{"compound": "Ag2ZnSiS2Se2", "space_group": "Fmm2", "method": "DFT (PBEsol)", "bulk modulus [GPa]": 67}